Calculated properties

With GGA-PBEsol, we obtain for Ag2Co7Sn3 (P3m1) a density of states within about 0.4 eV of the Fermi energy of 1.157 states/eV per atom, a spin polarization ratio near the Fermi energy of -59.66 % and a maximum spin magnetic moment on a single atom of 1.615 μ_B.
With GGA-PBE, we obtain for Ga4AsSb3 (Amm2) (+1% strain along [010], no Poisson relaxation) an elastic strain energy of 0.817 meV atom⁻¹ and a uniaxial tensile stress (negative in compression) of 0.919 GPa.
Calculations on In2AlAs2Sb (P3m1) with GGA-PBEsol yield an E_form of -0.2 eV per atom.
Calculations on NaMnGaF6 (P-31c) with PBE+U yield an E_form of -3.0 eV per atom.
Calculations on a two-dimensional (2D) nanosheet of CdZnCl4 (biaxially strained in plane by +2%) with optB88-vdW yield a theoretical lowest direct bandgap of 3.889 eV.
With GGA-PBEsol, we obtain for PbSi2C3 (P63mc) (+1.5% biaxial strain in the (11-20) plane) (remark: doubtful: the gap is so narrow that the bands may be inverted) an electron band mass of 0.60 m_0.
Calculations on WHfSe2Te2 (P-6m2) with r2SCAN+D3(BJ) yield an E_form of -0.6 eV per atom.
With GGA-PBEsol, we obtain for beta-Si3N4 (P63/m) (-2.4% biaxial strain in the (0001) plane) an elastic strain energy of 20.98 meV atom⁻¹ and a mean in-plane stress (negative in compression) of -13.63 GPa.
With GGA-PBE, we obtain for fluorite-type PtSn2 (ε_biax = -1.6% in the (001) plane) (remark: without LO-TO splitting) a top zone-centre optical mode of 143 cm⁻¹.
Calculations on TiCr2Ge6 (C222) (ε_biax = -4.5% in the (001) plane) with GGA-PBE yield a net magnetization of 0.2 μB per atom.
Calculations on Sn3SiO8 (R-3) (+2% uniaxial deformation along [11-20]) with rigid-ion Morse (force field) yield an elastic strain energy of 3.426 meV atom⁻¹ and a uniaxial tensile stress (negative in compression) of 5.220 GPa.
With MACE-MPA-0 (machine-learned potential), we obtain for MnNiF4 (Cmmm) (ε_biax = +0.75% in the (100) plane) an elastic strain energy of 1.119 meV atom⁻¹ and a mean in-plane stress (negative in compression) of 1.842 GPa.